First-principles data

Crystal, Symmetry, System, Functional, Remark, Result
short-circuited Ru(0001)/Pca2_1-ZrO₂(111)/Ru(0001) heterostructure, -, "6 cation planes thick, hcp Ru strained to fit the film, abrupt single-domain model, polarization counted from cubic fluorite, with 1 O added for each outermost cation at its top interface, polarized away from the top interface, planes counted from the interface that the polarization points away from", r²SCAN+rVV10, not checked against measurements, out-of-plane polar offset Δz(cation–anion) at cation plane 1 0.22 Å; out-of-plane polar offset Δz(cation–anion) at cation plane 2 0.12 Å; out-of-plane polar offset Δz(cation–anion) at cation plane 3 0.14 Å; out-of-plane polar offset Δz(cation–anion) at cation plane 4 0.14 Å; out-of-plane polar offset Δz(cation–anion) at cation plane 5 0.14 Å; out-of-plane polar offset Δz(cation–anion) at cation plane 6 0.18 Å
polar orthorhombic (Pca21) HfO2 with La on 6.25% of the cation sites and compensating vacancies on 1.56% of the O sites, -, "(111) film at -3% biaxial strain, one quasi-random Hf30La2O63 cell, uniform polarization reversal with the polar and spacer layers swapping roles", r²SCAN+rVV10, -, mean anion displacement relative to the cations 0.565 Å; mean effective charge of an anion over its switching displacement -1.95 e
MoN, #62, B at a vacancy trap on the Mo sublattice, r²SCAN, not checked against measurements, log10 of the vacancy concentration per host atom required to trap 50% of the B at 100 °C -35.7; log10 of the vacancy concentration per host atom required to trap 50% of the B at 400 °C -19.7; log10 of the vacancy concentration per host atom required to trap 50% of the B at 800 °C -12.2
amorphous 3:2:1 indium-gallium-zinc oxide, -, "In atom (bonded to 6 O; 3.42 Å from the defect) at an O vacancy holding two H (charge 0; as two H on metals; the missing O was bonded to 2 In and 2 Ga; nearest metals Ga at 1.6 Å, Ga at 1.9 Å, In at 2.9 Å, In at 3.4 Å and In at 3.5 Å)", HSE06 on r²SCAN geometries, "such values missed their lab check, which had only other elements; a learned potential made the glass; includes a lasting rearrangement of the glass", indium-115 quadrupolar coupling C_Q -167 MHz
2H-AlN, -, "Oᵢ center, total magnetic moment 0 μB for q = 0 and 1 μB for q = -1", r²SCAN, one charge is never the lowest (negative U); from an extrapolated curve; such values missed their lab check, "E(q = -1, Req of q = 0) − E(q = -1, Req of q = -1) 4.28 eV"
amorphous 1:3:6 indium-gallium-zinc oxide, -, "Zn atom (bonded to 4 O at 1.92 to 2.05 Å) (the lower in coupling of 2 such), non-defective cell, melt-quench realization 7", LAK on r²SCAN geometries, "such values missed their lab check; a learned potential made the glass; the sign means little, as η is near 1", ⁶⁷Zn quadrupole coupling constant (C_Q) 21.4 MHz
diamond cubic Si, #227, "S_Si-S_Si, total magnetic moment 0 μB for q = +2 and 1 μB for q = +1", HSE, -, (2+/+) thermodynamic transition level above the valence band edge 0.79 eV; (2+/+) thermodynamic transition level below the conduction band edge 0.35 eV
α-Al₂O₃, -, "Irᵢ center, q = +1", r²SCAN, -, average Bader charge of 2 O atoms 2.0 Å from the defect center -1.48 e; average Bader charge of 2 O atoms 2.1 Å from the defect center -1.54 e; Bader charge on a single Al atom at 2.2 Å from the defect centre 2.43 e; Bader charge on a single O atom at 2.3 Å from the defect centre -1.61 e; Bader charge on a single Al atom at 2.4 Å from the defect centre 2.49 e; Bader charge on a single O atom at 2.5 Å from the defect centre -1.67 e
5-fold site of α-AlF₃(011̄2), -, "reaction Al(tfac)2* + F* → Al vacancy + AlF(tfac)2(g) (tfac = trifluoroacetylacetonate) at a top Al atom (originally bonded to 5 F), lateral cell area of 1.92 nm²", ωB97M-V//r²SCAN+rVV10, not checked against measurements; a state may be metastable, etch product desorption energy 5.20 eV
O vacancy plus N close to the interface between monoclinic-phase HfO₂(001) and amorphous SiO₂, -, at a depth of 0.8 Å in monoclinic HfO₂ from interface 2, HISS, one site in one model; the passivant doesn't stay bonded at the defect; includes a wider rearrangement of the stack; the same calculation in HSE06 missed its lab check, thermodynamic transition level ε(+5/+4) referenced to the valence band maximum of monoclinic HfO₂ 0.94 eV
"β-Si₃N₄(0001) (NH₂: 6.0 nm⁻², NH: 6.0 nm⁻²)", -, "band of the Si-N stretch of NH2 bonded to Si (mixed with the motion of the slab's own bonds; 7 modes per cell) at the reacting site before the step N-H* + MoF6 → N-MoF5* + HF, lateral cell size 1.5 nm²", GGA-PBEsol, "not checked against measurements; other bonds also changed, which the equation doesn't show; rough, from few k-points", "IIR per cell (in-plane, x + y) 570 km/mol"
Si2N2O, -, "recoiling Si atom, sinoite structure, axes c < b < a, bonded to 3 N and 1 O, 200-atom cell at 0 K, kicked about 3° off [100], 59° from pointing at a bonded neighbour, on a line that passes 1.5 Å from the N atom 0.9 Å ahead", r²SCAN molecular dynamics, this method missed its lab check in oxides; a lower window of damage may have been missed; from the kinematics of one head-on collision with a free atom, kinematic threshold energy Eth of incident H ions for any lasting lattice damage 367 eV; kinematic threshold energy Eth of incident He ions for any lasting lattice damage 112 eV; kinematic threshold energy Eth of incident B ions for any lasting lattice damage 61.2 eV; kinematic threshold energy Eth of incident F ions for any lasting lattice damage 51.0 eV; kinematic threshold energy Eth of incident Ar ions for any lasting lattice damage 50.6 eV; kinematic threshold energy Eth of incident As ions for any lasting lattice damage 61.9 eV
Ru(Me-amd)2(CO)2 adsorbed on Ru(10-15) precovered with 5.9 NH per nm², -, "1.69 nm² cell, Me-amd: N,N'-dimethylacetamidinate", optB88-vdW//rev-vdW-DF2, "the same calculation in rev-vdW-DF2 missed its lab check on clean surfaces; the layer rearranges into a higher form than its reference, and a lower one may exist; an adsorbed state may be short-lived; the search may have missed a lower arrangement of the layer", ΔΔE_ads vs. clean surface (positive = weaker binding) 2.70 eV
ZrSiO₄, #141, "N_O-V_O, charge +2, spin 1/2, about Cs symmetry, nucleus: N with 1 Si at 1.77 Å and 2 Zr at 2.23 to 2.28 Å, part of the defect and with the most spin", HSE, -, ¹⁴N Fermi contact hyperfine constant 25.6 MHz; axial part b of the ¹⁴N hyperfine interaction (A∥ = a_iso + 2b) 39.3 MHz; CQ(¹⁴N) 5.28 MHz; quadrupolar asymmetry parameter ηQ 0.37; Voronoi atomic spin population ρ 0.874 electrons; net s-electron spin within the atom's projector augmented-wave sphere 0.020 electrons
"one Cd atom on free-standing nanoporous graphene with a F-terminated one-ring pore (6 C atoms removed, 6 rim atoms each bonded to one F)", -, -, r²SCAN+rVV10, this method missed its lab check; a lower state that displaces an atom of the sheet isn't counted; a site away from the opening is lower, "Eb at the lowest-energy site, relative to the free atom (positive = bound) 0.11 eV; energy at the most stable site relative to bulk Cd 1.22 eV; energy of the lowest-energy site referenced to the adatom on the pristine sheet 0.07 eV"
amorphous In-Zn-O with In:Zn = 1:3, -, "O atom (bonded to 1 In and 3 Zn; to 1 In and 4 Zn without the defect; 3.28 Å from the defect) at an O vacancy holding one H (charge -1; as H on metal; the missing O was bonded to 1 In and 3 Zn; nearest metals Zn at 1.9 Å, Zn at 2.0 Å, Zn at 2.1 Å, In at 2.2 Å and Zn at 3.1 Å)", HSE06 on r²SCAN geometries, "such values missed their lab check; a learned potential made the glass; it may ionize in a larger cell; metals trap two of the electrons, and in HSE06 such forms are almost never as stable as charge +1", ¹⁷O quadrupolar coupling constant C_Q 2.02 MHz
W in fcc Ir (at the Σ3 (112)[11̄0] STGB), -, "dopant on Ir site, 1.38 dopant atoms/nm²", r²SCAN, the solute's site lies off the boundary plane, closest W-Ir approach 2.65 Å; Bader charge of the W solute 1.35 e; extra boundary-normal displacement of the grains compared with the clean boundary (positive = expansion) 0.01 Å
substitutional Sb at the Σ9 (221)[11̄0] symmetric tilt grain boundary of fcc Cu, -, "80-site bicrystal (narrowest width 5.1 Å, GBs 12 Å apart) with one Sb per 0.39 nm² of GB, stretched normal to the GB plane at 0 K with the lateral cell vectors frozen", r²SCAN, not checked against measurements, change in ideal tensile strength relative to the clean grain boundary -15.8 %
aqueous [Cu(C3H4N2)3]⁺, -, "trigonal planar, singlet, ligand bound by 3 ring N, protonated at ring N ×3; ligand, in any protonation state: imidazole", ωB97M-V/SMD//B3LYP-D4 with no outer waters, -, Cu–ligand Wiberg bond order (ring N donor) 0.18
gas-phase proton-transfer reaction WO(CH₃O)Cl₃ + CH₃OH → WO(CH₃O)₂Cl₂ + HCl, -, -, ωB97X-D3(BJ), -, "Δ‡S at 298 K and 1 bar (singlet PES, referenced to separated reactants) -171.5 J/(mol K); ZPVE term in the enthalpy barrier for the singlet channel with respect to infinitely separated reactants -8.0 kJ mol⁻¹"
porous organosilicate glass (SiCOH) with two methyl groups to three Si (modelled as Si27C18O45H54), -, "reaction Si-O + CH3OH → Si-OCH3 + H-O of one molecule with one Si-O bond, at the bond with the lowest transition state found", r²SCAN on r²SCAN+rVV10 geometries, "barely checked against measurements; the glass is a bond-switching model; probably about 0.2 eV too low, to judge by coupled cluster on molecules", Ea (from the molecule's lowest state next to the bond) 1.10 eV
inward transport of atomic fluorine at the ScSi (010) facet terminated by scandium, -, "c < a < b setting, F at 1.7 nm⁻², most stable surface site → most stable subsurface site ≤ 2.15 Å deep", r²SCAN+rVV10 + harmonic transition-state theory on rescaled rev-vdW-DF2 geometries and vibrations, not checked against measurements; the saddle leads to a state with a displaced host atom, lg(k/s⁻¹) at 200 °C -27.7; lg(k/s⁻¹) at 300 °C -20.7; lg(k/s⁻¹) at 400 °C -15.8
"Ca- and Ta-codoped o-ZrO₂ (Pca2₁), Ca at 6.25% and Ta at 12.5% of the cation sublattice", -, "σ = 0, one Zr₂₆Ta₄Ca₂O₆₄ SQS supercell, coherent polarization reversal with polar/spacer layer exchange", r²SCAN+rVV10, -, mean anion displacement relative to the cations 0.552 Å; mean effective charge of an anion over its switching displacement -1.98 e
"aqueous conversion of [Mn(C2H4NO2)2(H2O)2] (distorted octahedral, sextet, ligand bound by 2 amine N and 2 carboxyl O) to [Mn(C2H4NO2)2(H2O)] (trigonal bipyramidal, sextet, ligand bound by 2 amine N and 2 carboxyl O)", -, "balanced by liquid water; ligand, in any protonation state: glycinate", PBE0-D3(BJ)/SMD//B3LYP-D4 with no outer waters, not checked against measurements, standard Gibbs free energy change at 25 °C 1.3 kJ mol⁻¹